Computed values

## β-Si3N4(0001) termination carrying 6.0 NH2 + 6.0 NH per nm², C atom (in C2H11AlHfN3; bonded to 3 H and Al; C-Al 2.00 Å) of the adsorbed product of the step Hf-N-H* + AlMe3 → Hf-N-AlMe2* + CH4 (earlier: HfCl4 binds at N-H and loses Cl as HCl, then NH3 replaces the grafted group's Cl with NH2, releasing HCl (three times)), coverage 0.67 per nm²
r2SCAN ΔSCF on r2SCAN+rVV10 geometries results
remark: not checked against measurements; the product may have lower forms
C 1s binding energy shift relative to C bonded to 3 H and Al in gas-phase trimethylaluminum: -2.39 eV
initial-state contribution to ΔE_B(C 1s), referenced to the C site with one Al and 3 H neighbors in Al(CH3)3(g): -1.28 eV
final-state (screening) part of the C 1s shift (relative to C bonded to 3 H and Al in gaseous AlMe3): -1.11 eV

## solid Bi(Me)3, molecular crystal, space group P-1, 2 formula units per primitive cell
r2SCAN-D4//rev-vdW-DF2 results
remark: the same calculation in rev-vdW-DF2 missed its lab check on differences between like compounds
magnitude of the static lattice energy (vibrations neglected): 46.9 kJ mol⁻¹
ΔH_subl at T = 298 K: 42.6 kJ mol⁻¹
van der Waals (D4) contribution to the static-lattice sublimation energy: 29.3 kJ mol⁻¹

## Al self-diffusion along the coherent interface of Al(111) with Ti-terminated TiN(111), matched at 1:1 surface cells, rotated by 0°, TiN strained by -5.6% and -5.6%
DFT-r2SCAN results
remark: this method missed its lab check; an idealized interface; may depend on the cell's width
diffusion barrier of the Al self-interstitial along [-101]: 0.07 eV
diffusion barrier of the Al self-interstitial along [1-21]: 0.07 eV

## Al3Ni2Y (space group #191), r2SCAN structure
HSE06 + Boltzmann transport with a constant mean free path results
remark: the same calculation in r2SCAN missed its lab check; the mean Hall coefficient's sign depends on the scattering that is assumed
ordinary R_H (B ∥ a, B → 0, 295 K): 2.31 ×10⁻¹⁰ m³/C
ordinary weak-field Hall coefficient at 295 K with the field along the c axis (negative for electron-like carriers): -9.64 ×10⁻¹⁰ m³/C
ordinary Hall coefficient R_0 in the weak-field limit at 295 K, averaged over directions (negative for electron-like carriers): -1.67 ×10⁻¹⁰ m³/C

## BH/Ru(10-15)
RPBE//rev-vdW-DF2 results
remark: the same calculation in rev-vdW-DF2 missed its lab check
energy of formation from BH3(g) and H2(g): -1.87 eV

## Al(acac)I2 adsorbed on Al/Ni-terminated NiAl(110), acac: acetylacetonate
optB88-vdW//rev-vdW-DF2 results
remark: the same calculation in rev-vdW-DF2 missed its lab check
adsorption energy (negative values indicate binding): -1.09 eV
E_form (ref. Al(s), CH4(g), H2O(g), HI(g), H2(g)): -0.08 eV

## one Hf adatom on free-standing monolayer h-BN with a tetravacancy (one N and its three neighbours removed) whose 6 rim atoms each hold one H
r2SCAN+rVV10 results
remark: not checked against measurements; a trap on the path costs more to leave
energy barrier for passing through the monolayer from the landing site: 1.09 eV

## CHNH2(ads) → CNH2(ads) + H(ads) on C54-TiSi2(131) (Si/Ti termination, a < b < c)
optB88-vdW//rev-vdW-DF2 results
remark: not checked against measurements
energy of reaction with all species adsorbed separately: 0.20 eV

## diffusion of the Si vacancy along the coincidence interface of C54 TiSi2(001) with Si-terminated 3C-SiC(111), matched at 3:7 surface cells, rotated by 10.7°, SiC strained by 1.6% and 1%, with a the shortest axis and c the longest
RPBE results
remark: the same calculation in r2SCAN missed its lab check; an idealized interface; may depend on the cell's width
point-defect segregation energy from bulk TiSi2 (negative if exothermic): -1.76 eV

## the gas-phase dissociative ionization e⁻ + InMe(OAc) → InMe + OAc⁺ (rearranged) + 2 e⁻
CCSD(T)//ωB97X-D3(BJ) results
remark: not checked against measurements
0 K thermochemical limit for the reaction: 10.58 eV

## gas-phase protolysis Rh(C2H4)2Cp + HCl → Rh(C2H4)2Cl + CpH
ωB97M-V//ωB97X-D3(BJ) results
remark: this method missed its lab check on activation energies; a lower saddle may exist
enthalpy barrier at 298 K with respect to the free reactants on the singlet potential energy surface: 101.8 kJ mol⁻¹

## alpha-gallium nitride, complex of Ga-site Li and interstitial Li (Li(Ga)–Li(i)), charge -1, Cs symmetry, local vibrational mode: the 2nd highest of 9 found about its light atoms, mainly a stretch of N-Li
PBEsol at r2SCAN's lattice results
remark: further local modes may be missing; may lie within the host's longitudinal optical band
harm. freq.: 750 cm-1